DFT results

compound; functional; remark; result
the reaction CHCNC* → CHC* + CN* on Ru(10-15); harmonic transition-state theory on rev-vdW-DF2; this method missed its lab check on barriers; "log10(k_1/s⁻¹), forward step, T = 200 °C 7.9; log10(k_1/s⁻¹), forward step, T = 300 °C 9.0; log10(k_1/s⁻¹), forward step, T = 400 °C 9.8; log10 k_b (s⁻¹ per site, unit coverages) at 300 °C -7.4"
loss of one I atom from adsorbed SiI₂ to the Mo(111) surface, leaving SiI* and I*; harmonic transition-state theory on r²SCAN+rVV10//rev-vdW-DF2; "the same calculation in rev-vdW-DF2 missed its lab check on barriers; the path may rise further; only an estimate, as no saddle converged; a reactant or product has no intact minimum; further bonds break past the saddle"; "log10(k_1/s⁻¹), forward step, T = 200 °C 12.2; log10(k_1/s⁻¹), forward step, T = 300 °C 12.2; log10(k_1/s⁻¹), forward step, T = 400 °C 12.2; log10 of the reactive sticking probability at 300 °C 0.0"